rev-vdW-DF2 run on barium indium selenide (BaIn2Se2) [R-3m, no. 166] finished: formation energy from the elements = -1.03 eV/atom
HSE06+D3 run on AlSe [P63/mmc] finished: formation energy from the elements = -0.78 eV/atom
HSE run on Li3Nb3MoRu4Ge4 [R3m, no. 160], spin-restricted finished: formation energy from the elements = -0.52 eV/atom
r²SCAN+U run on cesium manganese oxide (Cs2MnO4) [Pnma, no. 62] finished: formation energy from the elements = -1.71 eV/atom
r²SCAN+rVV10 run on calcium titanium niobium oxide (Ca2TiNbO6) [R-3, no. 148] finished: formation energy from the elements = -3.31 eV/atom
GGA-PBEsol run on Pd-Be compound PdBe2 [R-3m, no. 166] finished: formation energy from the elements = -0.43 eV/atom
r²SCAN+U run on monoclinic LaVO4 finished: formation energy from the elements = -3.21 eV/atom
HSE run on nickel platinum selenide (NiPt2Se3) [P42/mbc, no. 135] finished: formation energy from the elements = -0.44 eV/atom
r²SCAN run on CoBe2Al4 [Cmcm] finished: formation energy from the elements = -0.15 eV/atom
r²SCAN+rVV10 run on barium arsenide (BaAs) [P-62m, no. 189] finished: formation energy from the elements = -1.30 eV/atom
r²SCAN run on SrInGaAs2 [P63mc] finished: formation energy from the elements = -0.77 eV/atom
r²SCAN run on RbMn4O8 [P2/m] finished: formation energy from the elements = -2.08 eV/atom
r²SCAN run on CaSn4 [Cmcm] finished: formation energy from the elements = -0.25 eV/atom
r²SCAN run on CaDy16HfSe7S20 [Cm, no. 8] finished: formation energy from the elements = -2.28 eV/atom
r²SCAN+rVV10 run on mercury selenide (HgSe2) [P3121, no. 152] finished: formation energy from the elements = -0.12 eV/atom
r²SCAN run on lithium oxide (LiO2) [Cmc21, no. 36] finished: formation energy from the elements = -0.95 eV/atom